DFT results

When CoFeMn₂ [F4̄3m, No. 216] is calculated with r²SCAN, the plasma frequency is 4.78 eV, the rms Fermi velocity is 3.61 ×10⁵ m/s, the resistivity times mean free path is 8.80 ×10⁻¹⁶ Ω m² and the spin polarisation of current is 57 %. We ran r²SCAN on Ni₄Ca₃Ge₄ [I4̄3m, No. 217] and found that its plasma frequency is 2.94 eV, its rms Fermi velocity is 2.88 ×10⁵ m/s and its resistivity times mean free path is 17.9 ×10⁻¹⁶ Ω m². When Zn₆CuRhBa₂ [Fm3̄m, No. 225] is calculated with r²SCAN, the plasma frequency is 2.32 eV, the rms Fermi velocity is 3.83 ×10⁵ m/s and the resistivity times mean free path is 40.4 ×10⁻¹⁶ Ω m². When ZnPd₈Sb₂ [C2/m, No. 12] is calculated with r²SCAN, the plasma frequency is 4.46 eV, the rms Fermi velocity is 5.46 ×10⁵ m/s, the resistivity times mean free path is 14.4 ×10⁻¹⁶ Ω m², the lowest plasma frequency is 4.01 eV, the highest plasma frequency is 5.07 eV and the resistivity times mean free path along best axis is 12.0 ×10⁻¹⁶ Ω m². We ran r²SCAN on Pd₉VSc₂ [P4/mmm, No. 123] and found that its plasma frequency is 2.75 eV, its rms Fermi velocity is 3.34 ×10⁵ m/s, its resistivity times mean free path is 24.4 ×10⁻¹⁶ Ω m², its lowest plasma frequency is 1.77 eV, its highest plasma frequency is 3.12 eV and its resistivity times mean free path along best axis is 19.7 ×10⁻¹⁶ Ω m². When CuIr₂Ru [P4/mmm, No. 123] is calculated with r²SCAN, the plasma frequency is 7.04 eV, the rms Fermi velocity is 5.54 ×10⁵ m/s, the resistivity times mean free path is 5.92 ×10⁻¹⁶ Ω m², the lowest plasma frequency is 5.90 eV, the highest plasma frequency is 7.55 eV and the resistivity times mean free path along best axis is 5.09 ×10⁻¹⁶ Ω m². When AlGaNbTi [Pmmm, No. 47] is calculated with r²SCAN, the plasma frequency is 5.25 eV, the rms Fermi velocity is 5.62 ×10⁵ m/s, the resistivity times mean free path is 10.7 ×10⁻¹⁶ Ω m², the lowest plasma frequency is 5.05 eV, the highest plasma frequency is 5.46 eV and the resistivity times mean free path along best axis is 9.61 ×10⁻¹⁶ Ω m². We ran r²SCAN on PtRh₅Ni₆ [Immm, No. 71] and found that its plasma frequency is 5.93 eV, its rms Fermi velocity is 4.08 ×10⁵ m/s, its resistivity times mean free path is 6.88 ×10⁻¹⁶ Ω m², its lowest plasma frequency is 5.84 eV, its highest plasma frequency is 6.02 eV and its resistivity times mean free path along best axis is 6.71 ×10⁻¹⁶ Ω m². We ran r²SCAN on Ga₂AuIrCa [P4/nmm, No. 129] and found that its plasma frequency is 4.94 eV, its rms Fermi velocity is 6.36 ×10⁵ m/s, its resistivity times mean free path is 13.6 ×10⁻¹⁶ Ω m², its lowest plasma frequency is 3.84 eV, its highest plasma frequency is 5.41 eV and its resistivity times mean free path along best axis is 11.3 ×10⁻¹⁶ Ω m². When Pt₅Ni₄ [I4/mmm, No. 139] is calculated with r²SCAN, the plasma frequency is 5.67 eV, the rms Fermi velocity is 3.68 ×10⁵ m/s, the resistivity times mean free path is 7.24 ×10⁻¹⁶ Ω m², the lowest plasma frequency is 5.45 eV, the highest plasma frequency is 5.77 eV and the resistivity times mean free path along best axis is 7.23 ×10⁻¹⁶ Ω m². When Zn₃Au₃Cu₂ [P6̄2m, No. 189] is calculated with r²SCAN, the plasma frequency is 6.83 eV, the rms Fermi velocity is 10.2 ×10⁵ m/s, the resistivity times mean free path is 11.3 ×10⁻¹⁶ Ω m², the lowest plasma frequency is 6.37 eV, the highest plasma frequency is 7.68 eV and the resistivity times mean free path along best axis is 8.54 ×10⁻¹⁶ Ω m². Measurements on V (Im-3m) find a plasma energy of 5.29 eV (from infrared Drude fit, optical). We ran r²SCAN on vanadium [Pm3̄n, No. 223] and found that its plasma frequency is 2.16 eV, its rms Fermi velocity is 2.07 ×10⁵ m/s and its resistivity times mean free path is 23.7 ×10⁻¹⁶ Ω m². When Ag₃La₂Sr [P4/mmm, No. 123] is calculated with r²SCAN, the plasma frequency is 4.23 eV, the rms Fermi velocity is 5.04 ×10⁵ m/s, the resistivity times mean free path is 14.4 ×10⁻¹⁶ Ω m², the lowest plasma frequency is 3.56 eV, the highest plasma frequency is 4.53 eV and the resistivity times mean free path along best axis is 12.8 ×10⁻¹⁶ Ω m². When gallium bismuthide [C2/m, No. 12] is calculated with r²SCAN+rVV10, the plasma frequency is 8.73 eV, the rms Fermi velocity is 14.0 ×10⁵ m/s, the resistivity times mean free path is 9.49 ×10⁻¹⁶ Ω m², the lowest plasma frequency is 6.03 eV, the highest plasma frequency is 9.86 eV and the resistivity times mean free path along best axis is 7.68 ×10⁻¹⁶ Ω m². We ran r²SCAN on TcV₅Si₂ [P4̄m2, No. 115] and found that its plasma frequency is 1.71 eV, its rms Fermi velocity is 1.88 ×10⁵ m/s, its resistivity times mean free path is 36.0 ×10⁻¹⁶ Ω m², its lowest plasma frequency is 1.69 eV, its highest plasma frequency is 1.76 eV and its resistivity times mean free path along best axis is 33.7 ×10⁻¹⁶ Ω m². When In₆CuRh₅ [P2/m, No. 10] is calculated with r²SCAN, the plasma frequency is 4.69 eV, the rms Fermi velocity is 5.73 ×10⁵ m/s, the resistivity times mean free path is 14.7 ×10⁻¹⁶ Ω m², the lowest plasma frequency is 3.78 eV, the highest plasma frequency is 5.60 eV and the resistivity times mean free path along best axis is 10.5 ×10⁻¹⁶ Ω m².